| crystal | symmetry | case | method | remark | result |
|---|---|---|---|---|---|
| otherwise clean Si(001)-2×1 in which the first atom's dimer partner is one Ga atom | - | reaction H* + H* → H2(g) (recombinative desorption) at neighbouring atoms of two dimers in one row (Si-H and Si-H), periodic surface cell, 2.36 nm² | r²SCAN+rVV10 | not checked against measurements; a bare dimer is flat rather than buckled in some state | energy change of reaction, final state = separated products 2.09 eV; surface reaction energy excluding product desorption 2.15 eV |
| insertion channel of the gas-phase SiH2 + CrO2Cl2 reaction leading to CrO2(SiH2Cl)Cl | - | - | ωB97X-D3(BJ) | a species has a lower, rearranged form | Cr Hirshfeld charge (product) 0.59 e; Si Hirshfeld charge (product) 0.28 e |
| a shorted capacitor of polar (Pca21) Hf0.5Zr0.5O2 (001) between Au(111) electrodes | - | 8 cation planes thick, ordered alloy, fcc Au strained to fit the film, abrupt single-domain model, polarization counted from cubic fluorite | r²SCAN+rVV10 | not checked against measurements | lower principal misfit strain in the electrode fitted to the film (+ tensile, − compressive) 3.9 %; higher principal epitaxial strain of the electrode on the film (tensile positive) 4.1 % |
| hydroxylated anatase TiO2 (001) facet with 4.7 singly coordinated OH groups per nm² | - | surface Ti atom (bonded to 4 O, and to O of the adsorbate; 1.5 Å below the adsorbate-free surface's top heavy atom) beside the adsorbed product of the step OH* + CF3COOH → O2CCF3* + H2O, coverage 0.78 × 10¹⁴ cm⁻² | PBEsol ΔSCF on r²SCAN+rVV10 geometries | its lab check passed, but had no case like this; the real surface's full reconstruction is left out; its calibration, in a metal, may not carry over; the product may have lower forms; less sure for a transition metal in a compound | BE(Ti 2p3/2) relative to E_vac of the surface prior to adsorption (single-line experimental calibration) 462.98 eV |
| beta-Si3N4 | P6_3/m, hexagonal | Hf substitutional on Si, spin state with total moment 1 μB for defect charge -1 and 0 μB for defect charge -2 | HSE06 | - | mass-weighted structural difference ΔQ = (Σ m_i ΔR_i²)^½ between charge states -1 and -2 2.26 amu^½ Å; largest atomic displacement between the -1 and -2 charge states 0.22 Å |
| YAG (Al5Y3O12) | - | interstitial Mo atom | G0W0 from r²SCAN + r²SCAN relaxation energies | a lower state may be missing; less sure for a partly filled d or f shell; an unsure finite-size correction; the carriers may be the host's own; a charge may not be stable; the host's gap may be too narrow; not converged with the cell's size; not checked against measurements | (+6/+5) defect level above the top of the valence band 0.88 eV |
| amorphous phase of In-Ga-Zn-O with 5:1:6 cation stoichiometry | - | O atom (bonded to 1 In and 3 Zn; 3.58 Å from the defect) at interstitial H (charge -1; as a hydroxyl; nearest metals Zn at 2.3 Å, Zn at 2.3 Å, Zn at 2.5 Å, In at 2.6 Å and Ga at 2.7 Å) | r2SCAN | not checked against measurements; a learned potential made the glass; it may ionize in a larger cell; metals trap two of the electrons, and in HSE06 such forms are almost never as stable as charge +1; includes a lasting rearrangement of the glass; without the cell's charged background, about 0.2 eV higher per unit of positive charge; with the core hole its sign may differ | initial-state ΔBE(O 1s) vs. the O mean in the defect-free film -0.46 eV; defect-induced initial-state shift in the O 1s binding energy of the same atom -0.43 eV |
| a-HfO2 functionalized with OH at 6.7 groups/nm² | - | Si atom (in Cl5Si2; bonded to 2 Cl and Si, and to O of the surface) of reacted Si2Cl6 (split into Cl5Si2 (on O) and Cl (with no bond to the surface)), coverage 0.84 × 10¹⁴ cm⁻² | r²SCAN ΔSCF on r²SCAN+rVV10 geometries | its lab check passed, but had no case like this; one small patch, and a learned potential made the glass; other products may be lower | BE(Si 2p3/2) relative to E_vac of the surface prior to adsorption (single-line experimental calibration) 106.88 eV |
| wurtzite AlN with Zn on 8.33% of the cation sites and V on 4.17% of the cation sites | - | stress-free, one quasi-random Al42Zn4V2N48 cell | r²SCAN+rVV10 | this method missed its lab check | thickness-mode electromechanical coupling coefficient kt² 5.8 % |
| α-cristobalite SiO2(101) with a single-silanol density of 4.9 nm⁻² | - | band of the Si-O stretch of OH bonded to Si (mixed with the motion of the slab's own bonds; the lower in wavenumber of 2 such; one mode per cell) at the reacting site before the step O-Hf(C5H5)(NMe2)2* → O-HfH(C5H5)(NMe2)* + MeN=CH2 (earlier: HfCp(NMe2)3 binds at O-H and loses NMe2 as HNMe2), supercell cross-section 1.6 nm² | PBEsol | not checked against measurements; rough, from few k-points | I_IR per cell (in-plane, x + y) 150 km/mol |
| amorphous indium-gallium oxide (1:5 In:Ga) | - | O atom (bonded to 1 In and 2 Ga; 2.74 Å from the defect) at interstitial H (charge -1; as H on metal; nearest metals Ga at 1.6 Å, Ga at 2.6 Å, Ga at 3.1 Å, Ga at 3.2 Å and Ga at 3.3 Å) | LAK on r²SCAN geometries | such values missed their lab check; a learned potential made the glass; usually not the lowest form at this charge | ¹⁷O quadrupolar coupling constant C_Q 4.17 MHz |
| the aqueous cleavage of the In-O bond of In(OH)F(H2O)-OIn(OH)2(H2O) (a cluster model of In2O3) by OH⁻ | - | 3 further explicit waters, etchant at 1 mol/L, hydrolysis | PBE0-D3(BJ)/SMD//B3LYP-D4 | this method missed its lab check; the change with temperature is unreliable; the metal has fewer neighbors than in many solids, so may react far more easily than its film; the metal may hold too few waters; ωB97M-V's barriers on metals are below measured ones; forms with a further bridge, which can be much lower, were left out | log₁₀(k_TST/s⁻¹) per bond (80 °C, [etchant] = 1 M) 8.4 |
| beta-Ga2O3 | - | W substitutional on Ga, octahedral Ga site, +3 charge state | PBEsol | - | on-site force constant of W along the softest direction 33.8 eV/Å²; intermediate principal value of the onsite force-constant tensor Φ_ii of the tungsten atom 36.9 eV/Å²; on-site IFC of W (stiffest axis) 42.3 eV/Å² |
| a-InGaZnO4 model prepared by cooling at 3 K/ps | - | In atom (bonded to 5 O; 3.87 Å from the defect) at interstitial H (charge -1; as a hydroxyl; nearest metals Zn at 2.4 Å, Ga at 2.5 Å, In at 2.6 Å, In at 2.7 Å and Zn at 3.0 Å) | r2SCAN | such values missed their lab check, which had only other elements; a learned potential made the glass; it may ionize in a larger cell; metals trap two of the electrons, and in HSE06 such forms are almost never as stable as charge +1; includes a lasting rearrangement of the glass | C_Q(¹¹⁵In) 312 MHz; electric-field-gradient (EFG) asymmetry η 0.72 |
| gaseous Hf(NMe2)4 | - | name: tetrakis(dimethylamido)hafnium (TDMAH) | ωB97M-V//ωB97X-D3(BJ) | not checked against measurements | vertical ionization energy 7.58 eV; adiabatic ionization energy (AIE) 6.95 eV |
| P21/c-phase ZrO2 doped with germanium (6.25% of cations) and containing uncompensated oxygen vacancies (3.12% of oxygen sites) | - | 0 GPa, Zr30Ge2O62 quasirandom supercell, single configuration | HSE06 on r²SCAN+rVV10 geometries | not checked against measurements | HOMO energy relative to the polar Pca2_1 phase, anion-aligned 0.24 eV; conduction-band-minimum shift from the polar Pca21 phase's value, anion-aligned -0.14 eV |
| the gas-phase dissociation InH3(NCMe) → InH3 + MeCN | - | NCMe: acetonitrile | CCSD(T)//ωB97X-D3(BJ) | not checked against measurements | energy required to break the bond at T = 0 K 0.54 eV |
| bare Si(100), with buckled dimers (p(2×2)) | - | reaction PH2(tBu) → PH(tBu)* + H* (PH2(tBu) = (tert-butyl)phosphine), 1.18 nm² cell | r²SCAN+rVV10 | this method missed its lab check on barriers; a lower path may exist | activation barrier from the adsorbed state 0.53 eV; apparent activation energy relative to the separated reactants -1.27 eV |
| F⁻-induced Si–O bond scission in the SiO2 model cluster Si(OH)3-OSiH3 in water | - | no further explicit waters, etchant at 1 mol/L, associative path | LC-ωPBE-D3(BJ)/SMD//B3LYP-D4 | this method missed its lab check; with so few waters the separated reactants lie too high, so the etchant seems too reactive | free energy of the pre-reaction complex with respect to the isolated reactants at 25 °C -38.8 kJ mol⁻¹; ΔG_TS1 relative to the sum of the isolated reactants (Si–F bond making, T = 25 °C) -17.1 kJ mol⁻¹; Gibbs energy of the addition intermediate at 25 °C measured from the isolated reactants -44.8 kJ mol⁻¹; ΔG‡(TS2) with respect to the separated reactants for Si–O bond scission at 25 °C 1.9 kJ mol⁻¹; Gibbs free energy change from the separated reactants to the product complex at 25 °C -26.7 kJ mol⁻¹ |
| the reaction SiHI3* → SiHI2* + I* on Si-terminated TaSi2(10-12) | - | - | harmonic transition-state theory on optB88-vdW//rev-vdW-DF2 | the same calculation in rev-vdW-DF2 missed its lab check on barriers | log10 of the rate constant of the forward reaction in s⁻¹ at 200 °C 9.9; log10 of the rate constant of the forward reaction in s⁻¹ at 300 °C 10.4; log10 of the rate constant of the forward reaction in s⁻¹ at 400 °C 10.7; common logarithm of the reaction probability per molecule striking the surface from the gas at 300 °C -0.5 |
| ZrHfO4 | Pc, monoclinic | S substitutional on O, ordered alloy, ground-state structure in each charge state | HSE06 | not checked against measurements | lowest eigenvalue of the elastic dipole tensor in charge state +2, with the Fermi level at the VBM (positive for lattice expansion) 7.8 eV; median eigenvalue of P_ij for q = +2 and E_F = E_v (positive = lattice expansion) 23.5 eV; largest principal value of the elastic dipole tensor in charge state +2 with the Fermi level at the VBM (positive for lattice expansion) 25.5 eV |
| post-reaction complex of the gas-phase protolysis Rh(CH2CHCH2)(CO)2 + HCl → RhCl(CO)2 + CH3CHCH2 | - | spin multiplicity 1 | PW6B95-D3(BJ)//ωB97X-D3(BJ) | not checked against measurements | 298 K enthalpy referenced to the isolated reactants -86.5 kJ mol⁻¹ |
| α-Al2O3 | R-3c | Fe on Al's site, charge 0, spin 5/2, about C3 symmetry, nucleus: Fe with 6 O at 1.92 to 2.07 Å, part of the defect and with the most spin | PBEsol on HSE06 geometries | - | ∫(ρ↑ − ρ↓) dV over the atom's Voronoi cell 4.040 electrons |
| o-HfO2:Si (Pca2₁, 6.25% of cations) with the dopants filling successive neighbouring cation planes stacked along [010] | - | Pbcm-mediated uniform switching, O displaced through the metal planes, Hf30Si2O64 supercell, no external stress | r²SCAN+rVV10 | - | volume per cation at the transition state 32.34 Å³; theoretical band gap E_g (at the transition state) 4.60 eV |